Simulation summary

Q: What does SevenNet-l3i5 (machine-learned potential) give for a substitutional germanium impurity at the antimony site (Ge_Sb) (site 3 of 4) in monoclinic Na3InSb2 (space group P21/c) (on 1 of 16 sublattice sites)?
A: The energy of substitution is 0.80 eV.